At the DFT-PBE level, WCr (Pm-3m, #221) shows a heat of formation of 0.0 eV atom⁻¹.
At the r2SCAN+rVV10 level, K2FeI4 (P2_1/m, #11) shows a heat of formation of -1.1 eV atom⁻¹.
According to DFT-r2SCAN, cesium silver bismuth iodide double perovskite has a heat of formation of -1.0 eV atom⁻¹.
According to r2SCAN+rVV10, PbNb(BF4)F6 (P1, #1) has a heat of formation of -3.1 eV atom⁻¹.